Crystal	Space group	System	Functional	Remark	Result
rhombohedral TaIr3	R-3m	-	rev-vdW-DF2	doubtful: it includes the strain energy of another functional's geometry	energy relative to the Pm-3m structure 0.74 meV/atom
hexagonal UAs	P6_3/mmc	optimized from the NiAs prototype	LDA	-	energy relative to the Pm-3m structure 47.19 meV/atom; Poisson's ratio (Hill average) 0.292; longitudinal speed of sound in a polycrystal 3.650 km/s; transverse speed of sound in a polycrystal 1.980 km/s; elastic Debye temperature 232.2 K